Calculated properties

compound & symmetry & theory & remark & ω_max(Γ) [cm⁻¹] \\
\hline
Li2Ge & Cmcm & DFT (PBEsol) & without LO-TO splitting & 407 \\